Computed values

| formula | case | functional | remark | d_min(Ru_molecule–Si_surface) [Å] | d_min(C_molecule–Si_surface) [Å] | d_min(C_molecule–Ni_surface) [Å] | max. Δd/d_0 of the molecule's Ru-C bonds on adsorption [%] | net Bader charge on the adsorbed molecule [e] |
|---|---|---|---|---|---|---|---|---|
| clean NiSi(010) (Pnma setting, b the shortest axis) | bis(ethylcyclopentadienyl)ruthenium adsorbed, 1.13 nm² supercell | r²SCAN+rVV10 | crowded by its periodic images; the adsorbed molecule has a nearly broken bond; the slab has a lower form | 2.36 | 1.89 | 2.11 | 97 | -1.12 |